First-principles data

| Crystal | System | Method | Remark | Initial-state O 1s binding-energy shift (relative to its element's mean in the defect-free film) [eV] | Initial-state O 1s binding-energy shift (relative to the same atom without the defect) [eV] |
|---|---|---|---|---|---|
| reduced-density amorphous InGaZnO4 (ρ = 4.75 g cm⁻³) | O atom (bonded to 2 In, 1 Ga and 1 Zn; 2.57 Å from the defect) at interstitial H (charge -1; as H on metal; nearest metals Zn at 1.7 Å, In at 1.8 Å, Zn at 2.9 Å, In at 3.2 Å and Ga at 3.3 Å) | r²SCAN | not checked against measurements; a learned potential made the glass; usually not the lowest form at this charge; without the cell's charged background, about 0.2 eV higher per unit of positive charge; with the core hole its sign may differ | -0.04 | -0.38 |